crystal	case	theory	remark	result
SiO2(101) (α-cristobalite, single SiOH: 4.9 nm⁻²)	Mo atom (in C4H13MoN2O; bonded to 2 N and O, and to O of the surface) of the adsorbed product of the step O-Mo(NMe2)3* + H2O → O-Mo(NMe2)2(OH)* + HNMe2 (earlier: Mo(NMe2)4 binds at O-H and loses NMe2 as HNMe2), θ = 0.61 nm⁻²	r2SCAN ΔSCF on r2SCAN+rVV10 geometries	not checked against measurements; not fully relaxed in its magnetic state; the product may have lower forms; less sure for a transition metal in a compound	core-level Mo 3d5/2 binding-energy shift (relative to Mo bonded to 4 N in gaseous Mo(NMe2)4) 1.58 eV; initial-state part of the Mo 3d5/2 shift (relative to Mo bonded to 4 N in gaseous Mo(NMe2)4) 1.91 eV; final-state (screening) part of the Mo 3d5/2 shift (relative to Mo bonded to 4 N in gaseous Mo(NMe2)4) -0.33 eV
hydroxyl-covered m-HfO2(-111) with terminal OH at 2.3/nm², bridging OH at 2.3/nm² and H2O at 2.3/nm²	Mo atom (bonded to 6 C) of intact adsorbed Mo(CO)6, θ = 0.76 nm⁻²	PBEsol ΔSCF on r2SCAN+rVV10 geometries	not checked against measurements; less sure for a transition metal in a compound	core-level Mo 3d5/2 binding-energy shift relative to Mo bonded to 6 C in gaseous hexacarbonylmolybdenum -0.51 eV